Q: What does WC give for Ru₇Co (space group Fm-3m)?
A: The electronic density of states near the Fermi level (within about 0.2 eV) is 1.050 states/eV per atom.

Task: estimate the TPSS result for rutile ruthenium(IV) oxide.
Answer: electronic density of states near the Fermi level (within about 0.2 eV) 0.536 states/eV per atom

Task: estimate the OFR2 result for La₂Pt₂SiGe₃ (space group Amm2) (-1.5% uniaxial strain along [001]).
Answer: electronic density of states near the Fermi level (within about 0.2 eV) 0.360 states/eV per atom

Q: What does r²SCAN+D3(BJ) give for MoTaS2Se2 (space group P-6m2) (+1.6% biaxial strain in the (0001) plane, other dimensions held)?
A: The electronic density of states near the Fermi level (within about 0.2 eV) is 0.458 states/eV per atom.

Task: estimate the DFT (PBEsol) result for manganese(II) selenide (space group P6₃/mmc) (remark: not the ground state).
Answer: electronic density of states near the Fermi level (within about 0.2 eV) 0.806 states/eV per atom, average Fermi velocity 3.831 10⁵ m/s, spin polarization ratio near the Fermi energy -8.22 %, GH 31.75 GPa, E_Hill 76.72 GPa and elastic modulus C11 84.63 GPa

Q: What does r2SCAN meta-GGA give for FeNi5Pd (space group Imm2)?
A: The electronic density of states near the Fermi level (within about 0.2 eV) is 1.023 states/eV per atom, the spin polarization ratio near the Fermi energy is -71.10 % and the maximum atom-resolved spin moment is 3.090 Bohr magnetons.

Q: What does HSE06 hybrid DFT give for HfPd₈ (space group I4/mmm) (+1% uniaxial strain along [001])?
A: The electronic density of states near the Fermi level (within about 0.2 eV) is 0.625 states/eV per atom, the E(ε) − E(0) is 0.356 meV/atom and the σ (uniaxial, tension positive) is 0.650 GPa.

Q: What does r2SCAN meta-GGA give for TaMo₃ (space group Immm) (-2% uniaxial strain along [001])?
A: The electronic density of states near the Fermi level (within about 0.2 eV) is 0.435 states/eV per atom, the average Fermi velocity is 7.772 10⁵ m/s, the E(ε) − E(0) is 5.958 meV/atom and the σ (uniaxial, tension positive) is -5.832 GPa.